Calculated properties

When MgCdSn2O6 (R3) is calculated with PBEsol, the me* is 0.22 m_e. We ran PBEsol on delafossite PtCoO2 (uniaxial ε_[0001] = +3%, ε⊥ = 0) and found that its mean magnitude of the group velocity on the Fermi surface is 5.443 10⁵ m/s, its E(ε) − E(0) is 16.53 meV per atom and its tension-positive uniaxial stress is 17.79 GPa.